DFT results

At the LDA level, Mn2Fe3Ge3 [R-3m] (remark: doubtful: it includes the strain energy of another functional's geometry) shows a formation enthalpy of -0.11 eV/atom. At the r²SCAN+rVV10 level, Fr2NaAlCl6 [Fm-3m] (remark: doubtful: it includes the strain energy of another functional's geometry) shows a formation enthalpy of -2.16 eV/atom. At the RPA@r²SCAN level, BaSrTi2O6 [R3m] shows a formation enthalpy of -3.38 eV/atom. At the PBEsol level, TaCrAlC [P63mc] shows a formation enthalpy of -0.35 eV/atom. At the r2SCAN level, FeCoSn4 [I422] (remark: doubtful) shows a formation enthalpy of 0.14 eV/atom. At the PET-OMAD-S+D3(BJ) (machine-learned potential) level, ZrSnSe4 [P21/m] shows a formation enthalpy of -0.81 eV/atom. According to HSE06, W2Co3Ni3 [R32] (remark: doubtful: it includes the strain energy of another functional's geometry) has a formation enthalpy of 0.37 eV/atom. At the PET-OMAD-S (machine-learned potential) level, TaMoN2 [P-6m2] shows a formation enthalpy of -0.86 eV/atom. According to LDA, Ti2VMoC4 [R3m] (remark: doubtful: it includes the strain energy of another functional's geometry) has a formation enthalpy of -0.59 eV/atom. According to rev-vdW-DF2, Ta2AgF12 [P-1] has a formation enthalpy of -2.86 eV/atom. According to PBEsol, MnRu2RhGa2 [C2/m] (remark: not the ground state) has a formation enthalpy of -0.35 eV/atom. According to optB88-vdW, Zr3CuAl3Si2 [P-62m] (remark: doubtful: it includes the strain energy of another functional's geometry) has a formation enthalpy of -0.60 eV/atom. At the r²SCAN+D3(BJ) level, BeAg2GeS4 [I-4] shows a formation enthalpy of -0.59 eV/atom. According to r2SCAN, Cr2RhN [R3m] has a formation enthalpy of -0.19 eV/atom. According to r2SCAN, pyrite-type PdS2 [Pa-3] has a formation enthalpy of -0.29 eV/atom. Measurements on PdS2 (Pbca) find a formation enthalpy of -78.211 kJ/mol (298 K). According to HSE06, Bi2Se2Te [Immm] has a formation enthalpy of -0.26 eV/atom. In experiments on Bi2Se2Te (R-3m), the formation enthalpy is -128 kJ/mol. According to AM05, Cs2PdTe2 [Pbam] has a formation enthalpy of -0.79 eV/atom. According to HSE06, IrRh4 [I4/m] (remark: doubtful: it includes the strain energy of another functional's geometry) has a formation enthalpy of -0.01 eV/atom. At the r2SCAN level, AgVO3 [Im-3] shows a formation enthalpy of -1.73 eV/atom. At the MS-PBEl level, L12 TaIr3 [Pm-3m] (remark: doubtful: it includes the strain energy of another functional's geometry) shows a formation enthalpy of -0.71 eV/atom. According to PBEsol, Ca4Bi3SbO14 [C2/m] has a formation enthalpy of -1.90 eV/atom. At the r²SCAN+D3(BJ)-ATM level, Zr4AsSe5 [C2/m] (remark: doubtful: it includes the strain energy of another functional's geometry) shows a formation enthalpy of -1.52 eV/atom. According to PET-OMat-S (machine-learned potential), NiPtSe4 [P1] (remark: doubtful: it includes the strain energy of another functional's geometry) has a formation enthalpy of -0.32 eV/atom. According to HSE06, NiHfAs2 [P4/nmm] (remark: doubtful: it includes the strain energy of another functional's geometry) has a formation enthalpy of -0.77 eV/atom.